wurtzstannite copper zinc silicon selenide, under 2 GPa pressure by r2SCAN -> median energy of the optical transitions 5.208 eV
trigonal SnInO3 in P-31m by PBEsol -> median energy of the optical transitions 5.604 eV
tetragonal ZnMgC in P42/mmc by r²SCAN0 -> median energy of the optical transitions 5.766 eV
LaHfSbO6 in P312, +1% biaxial strain in the (11-20) plane, other dimensions held by MS1 -> median energy of the optical transitions 8.965 eV, energy relative to the unstrained cell 2.236 meV/atom, mean in-plane stress, positive in tension 2.833 GPa
tetragonal SrLi2GeSe4 in I-42m, under 2 GPa pressure by GAM -> median energy of the optical transitions 5.530 eV
monoclinic antimony trisulfide in P21/m by OFR2 -> median energy of the optical transitions 2.804 eV
cubic strontium titanate, shear strain of +1.5% between the [001] and [110] directions by HSE06+BSE -> median energy of the optical transitions 5.874 eV
Ag3TiF7 in R3m by r2SCAN -> median energy of the optical transitions 7.774 eV
rhombohedral BiAlMg2O6 in R3 by PBEsol -> median energy of the optical transitions 6.847 eV
ZnCd2HgS4 in I-42m by r2SCAN -> median energy of the optical transitions 5.871 eV
monoclinic BaGe3Te4 in Pm by r²SCAN-L -> median energy of the optical transitions 2.769 eV
rhombohedral Zn3CdO4 in R-3m by r2SCAN -> median energy of the optical transitions 7.656 eV
scheelite-type zirconium silicate, under 4 GPa pressure by r2SCAN -> median energy of the optical transitions 10.03 eV
trigonal antimony sulfobromide in P3m1 by HSE06+BSE -> median energy of the optical transitions 3.666 eV
Sr2SH2 in P-3m1, +2.25% shear strain between [1-100] and [0001] by r2SCAN -> median energy of the optical transitions 7.093 eV, energy relative to the unstrained cell 1.110 meV/atom, shear stress 0.743 GPa
monoclinic Pb6S2SeTe3 in C2/m, +1.5% biaxial strain parallel to (001), zero out-of-plane strain by r2SCAN -> median energy of the optical transitions 2.609 eV, energy relative to the unstrained cell 4.487 meV/atom, mean in-plane stress, positive in tension 1.530 GPa
Sc6TeO12 in R-3 by TM -> median energy of the optical transitions 8.117 eV
orthorhombic Al2GaN3 in Imm2 by TASK -> median energy of the optical transitions 10.13 eV
cubic germanium tetrafluoride in I-43m by mBJ -> median energy of the optical transitions 17.65 eV
hexagonal silver aluminate in P63/mmc, +2.4% (11-20) biaxial strain by PBEsol -> median energy of the optical transitions 4.544 eV, energy relative to the unstrained cell 15.36 meV/atom, mean in-plane stress, positive in tension 9.220 GPa
monoclinic LiNCO in Pm by rev-vdW-DF2 -> median energy of the optical transitions 6.817 eV
cubic calcium hydride fluoride in F-43m by mBJ -> median energy of the optical transitions 11.72 eV
monoclinic InAlW2O8 in Cm by optB88-vdW -> median energy of the optical transitions 5.030 eV
tetragonal lead orthogermanate in I4/mmm by PBEsol -> median energy of the optical transitions 5.630 eV
AgH2OCl in Pmma, +2% biaxial strain in the (001) plane by r2SCAN -> median energy of the optical transitions 9.220 eV, energy relative to the unstrained cell 0.778 meV/atom, mean in-plane stress, positive in tension 0.536 GPa
monoclinic Cu2B2S3Se in Pc, under uniaxial strain of -3% in the [100] direction by r2SCAN -> median energy of the optical transitions 5.712 eV, energy relative to the unstrained cell 7.198 meV/atom, uniaxial stress, positive in tension -5.032 GPa
rhombohedral TiLa2CaO6 in R-3, lattice parameters set to CaLa2ZrO6 values by r2SCAN -> median energy of the optical transitions 7.643 eV
chalcopyrite copper aluminum disulfide in I-42d, -1% (110) biaxial strain by PBEsol -> median energy of the optical transitions 5.937 eV, energy relative to the unstrained cell 1.870 meV/atom, mean in-plane stress, positive in tension -1.584 GPa
Ca2Ga2O5 in Ima2, -1.2% uniaxial strain along [010] by PBEsol -> median energy of the optical transitions 8.749 eV, energy relative to the unstrained cell 1.002 meV/atom, uniaxial stress, positive in tension -2.032 GPa
Tl2ZnF4 in I4/mmm, -1% biaxial strain in the (001) plane by PBEsol -> median energy of the optical transitions 7.036 eV, energy relative to the unstrained cell 1.168 meV/atom, mean in-plane stress, positive in tension -0.852 GPa
LiSbS2 in Pnma by r²SCAN+D3(BJ) -> median energy of the optical transitions 4.555 eV
K2PbSnGeS4 in Cm by PBEsol -> median energy of the optical transitions 3.857 eV